{"compound": "amorphous InGaZnO4 of low density (5.24 g/cm³)", "system": "O atom (bonded to 1 In, 1 Ga and 1 Zn; 2.95 Å from the defect) at interstitial H (charge -1; as H on metal; nearest metals Ga at 1.5 Å, Zn at 2.7 Å, Ga at 2.8 Å, Ga at 3.0 Å and In at 3.0 Å)", "method": "HSE06 on r²SCAN geometries", "remark": "such values missed their lab check; a learned potential made the glass; usually not the lowest form at this charge", "oxygen-17 quadrupolar coupling C_Q [MHz]": 4.81}